## BaIr2Sn2 (P4/nmm, #129), (1 0 0) surface, 9.1 Å thick
TASK results
WF: 3.2 eV

## ScVO3 (Pnma, #62), (0 0 1) surface, 10.0 Å thick
r2SCAN results
net magnetic moment μ: 0.4 Bohr magnetons per atom

## ordered Rh7Si0.5Ge0.5 (Fmm2, #42)
AM05 results
remark: doubtful: it includes the strain energy of another functional's geometry
ΔH_mix relative to Rh7Ge (Pmm2) and Rh7Si (Pmm2): -0.323 meV atom⁻¹

## Pb2SnSeTe2 (P3m1, #156), (11-20) surface, 4.4 Å thick
SCAN results
ionization energy: 4.9 eV

## P (Amm2), neutral P vacancy (site 1 of 4), 24-atom cell
LDA results
remark: doubtful
net spin magnetic moment per cell: 0.021 μB
highest spin magnetic moment among all atomic sites: 0.002 μB

## Cd6S5O (R3, #146)
vdW-DF3-opt1 results
remark: doubtful: it includes the strain energy of another functional's geometry
ΔH_mix relative to CdO (P63mc) and CdS (P63mc): 21.32 meV atom⁻¹

## Sr5MgZn2 (Fmmm, #69)
HISS results
remark: doubtful: it relaxed to a cell whose proportions differ from the given one's by over 8%
electronic DOS in a window of about ±0.4 eV centered on the Fermi energy: 0.883 states/eV per atom

## In3Al2PSb4 (R3m, #160)
PET-MAD-S 1.6 (machine-learned potential) results
remark: without LO-TO splitting
highest optical phonon frequency at Γ: 409 cm^-1

## ordered Zr0.5Ti0.5Pd7 (P4/mmm, #123), neutral Pd vacancy (site 3 of 5), calculated in a cell of 32 atoms
PBEsol results
electronic DOS in a window of about ±0.4 eV centered on the Fermi energy: 0.987 states/eV per atom

## Sr2IrZn (R3m, #160), (11-20) surface, 19.5 Å thick
r2SCAN results
specific surface energy: 0.7 J m-2

## W3MoGeSi7 (Imm2, #44), neutral antisite W on the Si sublattice (site 1 of 5), 36-atom host supercell, chemical potentials taken from the elemental phases
r2SCAN+SOC results
remark: doubtful: it includes the strain energy of another functional's geometry
defect formation energy: 3.9 eV

## TiMnIrGe (F-43m, #216), (1 1 0) surface, 4.2 Å thick
r2SCAN results
remark: doubtful
WF: 4.4 eV